First-principles data

r2SCAN predicts that KNa4GaO4 (Pbca, No. 61) has an energy above hull of 0.0 meV/atom, a cohesive energy of 3.64 eV/atom and a density of 3.04 g/cm³.
r2SCAN predicts that La3Nb2N6 (I4/mmm, No. 139) has a bulk modulus of 165 GPa.
r2SCAN gives CaRh3GaSi (P-6m2, No. 187) a bulk modulus of 151 GPa.
r2SCAN gives Sc3PtAuIn3 (P-6, No. 174) a states at Fermi level with spin-orbit coupling of 0.52 per eV per atom.
HSE06 predicts that Ba2CoBr6 (P2_1/c, No. 14) has a calculated least direct gap of 3.85 eV.
r2SCAN+rVV10 gives Sr2Rh3PtBi4 (P-4m2, No. 115) a width of hyperbolic range of 0.00 eV and a mean interband ε2 from 800 to 2500 nm of 32.
r2SCAN gives ZrCo3As2 (C2/m, No. 12) a mean Bader basin volume (Zr) of 13.7 Å³, a mean Bader basin volume (Co) of 11.7 Å³ and a mean Bader basin volume (As) of 16.4 Å³.
r2SCAN predicts that Hf2CrIr (Fm-3m, No. 225) has a permittivity at 633 nm (ε1) of 8.0 and a permittivity at 633 nm (ε2) of 22.